DFT results

1. reaction Sc(N(CH3)2)3* → Sc(N(CH3)2)2* + N(CH3)2* on Al/Sc-terminated Al3Sc(111) precovered with 10.3 H per nm², slab area 2.03 × 10⁻¹⁴ cm² per cell: harmonic transition-state theory on RPBE//rev-vdW-DF2 (remark: may be too fast, as any rise to the separated fragments isn't counted) log10 of the reaction probability per collision from the gas (300 °C, if the layer doesn't block it) -15.9
2. a-TiSi2O6, one HCl molecule, at one cell's bottleneck, in a ring of 3 Ti, 3 Si and 6 O atoms, centred 2.05 Å from the nearest atom of the undisturbed glass, closest contact H to O 2.16 Å: transition-state theory on r2SCAN+rVV10 (remark: not checked against measurements; a learned potential made the glass; may hold only below about 10^5 Pa; for the intact gas, which may also react with the glass; uncertain by an order of magnitude or more; a real film may be far more permeable) log10 of the permeability in mol/(m s Pa) (that cell's, dilute gas, 25 °C) -42.3
3. the reaction Co(CH2CHCH2)(CO)3* → Co(CO)3* + CH2CHCH2* on Si-terminated CoSi2(111) precovered with 8.1 Cl per nm², 1.49 nm² cell: rev-vdW-DF2 (remark: this method missed its lab check on clean surfaces' barriers; the surface itself rearranges; a lower path may have been missed) activation barrier from the adsorbed reactant 2.28 eV, energy of the transition state relative to the gas-phase reactant 1.86 eV
4. AlN(10-10), with one NH2 on each top Al and one H on each top N, band of the Hf-N stretch of N bonded to two C and Hf (mixed with the rock of CH3 bonded to N; rock of CH3 bonded to C; one mode per cell) at the reacting site after the step N-H* + Hf(NEtMe)4 → N-Hf(NEtMe)3* + HNEtMe, 0.9 nm² cell: DFT (PBEsol) (remark: the product may have lower forms) mean length of the stretching bonds 2.095 Å
5. SiH4* → SiH3* + H* on Br-precovered, Si-terminated TaSi2(10-12) (7.9 Br/nm²), slab area 1.53 × 10⁻¹⁴ cm² per cell: harmonic transition-state theory on r2SCAN+rVV10//rev-vdW-DF2 (remark: the same calculation in rev-vdW-DF2 missed its lab check on clean surfaces' barriers; the surface itself rearranges; an adsorbed state may be short-lived; the layer has a lower arrangement that the search missed; the layer rearranges into a higher form than its reference, and a lower one may exist; may include a further rebuilding of the surface; getting through the layer probably has a higher barrier) log10 of the backward rate constant in s⁻¹ (300 °C, per site at unit coverages) 7.2
6. 4H-SiC(000-1) with one H per top C atom, after an uptake of 4.1 HF nm⁻², periodic surface cell, 0.98 nm² in area: r2SCAN+rVV10 (remark: a rebuilt layer, which a real surface needn't reach; on the hexagonally stacked one of this polytype's two terraces) mean Bader charge (added H bonded to 1 C) -0.02 e, mean H-C bond length (added H bonded to 1 C) 1.084 Å
7. an intermediate of the gas-phase reaction Hf(N(CH3)2)4 + Si(NH2)4 → Hf(N(CH3)2)3(NH2) + Si(NH2)3(N(CH3)2), singlet, with both the old and the new bonds; second reactant: a molecular model of an amino group; surface modeled: silicon nitride: PW6B95-D3(BJ)//ωB97X-D3(BJ) (remark: not checked against measurements) enthalpy at 298 K relative to the separated reactants -83.4 kJ/mol
8. slab model of the orthorhombic Pbcn ZrO2 (100) surface (free-standing, 6 cation layers), orientation given for a 5.0 × 5.6 × 5.2 Å bulk cell, each surface carrying 1 adsorbed HF per 29 Å²: r2SCAN+rVV10 (remark: the same calculation in HSE06 missed its lab check; the Pbcn crystal isn't quite a minimum; sensitive to the arrangement of H; the k-mesh can miss a band edge) ionisation energy (from the bulk band edge, mean of both faces) 8.46 eV